Compound & Symmetry & Theory & Lattice constant a [Å] & Lattice constant c [Å] & Density [g/cm³] & Mean distance to the nearest neighbour [Å] & Shortest distance from Co to its first shell of neighbours [Å] & Longest distance from Co to its first shell of neighbours [Å] \\
\hline
Co6TiSiGe5 & P6mm & DFT (PBEsol) & 4.924 & 7.618 & 8.230 & 2.407 & 2.370 & 2.558 \\